Calculations on Hf3CBi2 [Immm] with r2SCAN+rVV10 yield a mean Bader basin volume (Hf) of 16.3 Å³, a mean Bader basin volume (C) of 13.4 Å³ and a mean Bader basin volume (Bi) of 36.2 Å³.
With r²SCAN, we obtain for CsCl-type LuPd [Pm-3m] a mean Bader basin volume (Lu) of 14.7 Å³ and a mean Bader basin volume (Pd) of 25.1 Å³.
Calculations on NaAgNpBr6 [P-31c] with r2SCAN+U yield a mean Bader basin volume (Na) of 9.5 Å³, a mean Bader basin volume (Ag) of 20.9 Å³, a mean Bader basin volume (Np) of 19.7 Å³ and a mean Bader basin volume (Br) of 38.4 Å³.
With r²SCAN, we obtain for TiVB4 [P6/mmm] a mean Bader basin volume (Ti) of 8.2 Å³, a mean Bader basin volume (V) of 8.1 Å³ and a mean Bader basin volume (B) of 8.1 Å³.
With r²SCAN, we obtain for SrCdZnO3 [P21/m] a mean Bader basin volume (Sr) of 15.7 Å³, a mean Bader basin volume (Cd) of 14.6 Å³, a mean Bader basin volume (Zn) of 10.4 Å³ and a mean Bader basin volume (O) of 13.4 Å³.
With r2SCAN+U, we obtain for SrCuTeO5 [C2/c] a mean Bader basin volume (Sr) of 16.3 Å³, a mean Bader basin volume (Cu) of 11.4 Å³, a mean Bader basin volume (Te) of 8.5 Å³ and a mean Bader basin volume (O) of 13.7 Å³.
Calculations on YAg3 [Pm-3n] with r²SCAN yield a mean Bader basin volume (Y) of 15.1 Å³ and a mean Bader basin volume (Ag) of 21.7 Å³.
With r²SCAN, we obtain for LiBiSeS [R3m] a mean Bader basin volume (Li) of 4.1 Å³, a mean Bader basin volume (Bi) of 22.2 Å³, a mean Bader basin volume (Se) of 34.1 Å³ and a mean Bader basin volume (S) of 31.2 Å³.
With r²SCAN, we obtain for PtBiSb [P213] a mean Bader basin volume (Pt) of 23.6 Å³, a mean Bader basin volume (Bi) of 25.5 Å³ and a mean Bader basin volume (Sb) of 24.0 Å³.
Calculations on TaNb5Ir2 [P-4m2] with r²SCAN yield a mean Bader basin volume (Ta) of 15.5 Å³, a mean Bader basin volume (Nb) of 14.7 Å³ and a mean Bader basin volume (Ir) of 23.7 Å³.
Calculations on C7H6Cu2I2N2 [P21/c] with r2SCAN+rVV10 yield a mean Bader basin volume (Cu) of 14.5 Å³, a mean Bader basin volume (C) of 10.2 Å³, a mean Bader basin volume (N) of 14.2 Å³, a mean Bader basin volume (H) of 6.1 Å³ and a mean Bader basin volume (I) of 41.5 Å³.
With r²SCAN, we obtain for Ba2BiIrO6 [P-1] a mean Bader basin volume (Ba) of 22.9 Å³, a mean Bader basin volume (Bi) of 15.9 Å³, a mean Bader basin volume (Ir) of 11.3 Å³ and a mean Bader basin volume (O) of 13.3 Å³.
With r²SCAN, we obtain for GdCu5 [F-43m] a mean Bader basin volume (Gd) of 15.9 Å³ and a mean Bader basin volume (Cu) of 14.0 Å³.
With r²SCAN, we obtain for MnZr4S8 [R-3m] a mean Bader basin volume (Mn) of 11.5 Å³, a mean Bader basin volume (Zr) of 12.7 Å³ and a mean Bader basin volume (S) of 27.1 Å³.
Calculations on TaTe2Cl6 [P-1] with r2SCAN+rVV10 yield a mean Bader basin volume (Ta) of 10.8 Å³, a mean Bader basin volume (Te) of 33.7 Å³ and a mean Bader basin volume (Cl) of 29.3 Å³.
With r2SCAN+rVV10, we obtain for Ca3DySb3 [Cc] a mean Bader basin volume (Ca) of 15.1 Å³, a mean Bader basin volume (Dy) of 19.4 Å³ and a mean Bader basin volume (Sb) of 46.8 Å³.
With r²SCAN, we obtain for Sc8TiGa2 [C2/m] a mean Bader basin volume (Sc) of 16.7 Å³, a mean Bader basin volume (Ti) of 37.1 Å³ and a mean Bader basin volume (Ga) of 33.3 Å³.
With r2SCAN+rVV10, we obtain for C12H12Cl2CuN4O10 [P-1] a mean Bader basin volume (Cu) of 10.4 Å³, a mean Bader basin volume (C) of 9.6 Å³, a mean Bader basin volume (O) of 16.8 Å³, a mean Bader basin volume (N) of 14.2 Å³, a mean Bader basin volume (H) of 4.9 Å³ and a mean Bader basin volume (Cl) of 5.5 Å³.
Calculations on BaFeZnGa2 [P4/mmm] with r²SCAN yield a mean Bader basin volume (Ba) of 26.2 Å³, a mean Bader basin volume (Fe) of 15.5 Å³, a mean Bader basin volume (Zn) of 20.8 Å³ and a mean Bader basin volume (Ga) of 22.8 Å³.
Calculations on Mn2Ti3Nb(PO4)6 [R3] with r2SCAN+U yield a mean Bader basin volume (Mn) of 11.7 Å³, a mean Bader basin volume (Ti) of 8.1 Å³, a mean Bader basin volume (Nb) of 9.0 Å³, a mean Bader basin volume (P) of 2.8 Å³ and a mean Bader basin volume (O) of 15.8 Å³.
With r²SCAN, we obtain for Y7RhS5 [Cmcm] a mean Bader basin volume (Y) of 16.9 Å³, a mean Bader basin volume (Rh) of 39.7 Å³ and a mean Bader basin volume (S) of 26.9 Å³.
With r2SCAN+U, we obtain for Cu3O2F2 [P21/c] a mean Bader basin volume (Cu) of 10.1 Å³, a mean Bader basin volume (O) of 11.7 Å³ and a mean Bader basin volume (F) of 13.1 Å³.
Calculations on RbLi2YCl6 [R-3] with r2SCAN+rVV10 yield a mean Bader basin volume (Rb) of 28.0 Å³, a mean Bader basin volume (Li) of 3.7 Å³, a mean Bader basin volume (Y) of 13.7 Å³ and a mean Bader basin volume (Cl) of 33.0 Å³.
Calculations on Ba2GaSn2 [Amm2] with r²SCAN yield a mean Bader basin volume (Ba) of 30.1 Å³, a mean Bader basin volume (Ga) of 28.1 Å³ and a mean Bader basin volume (Sn) of 42.0 Å³.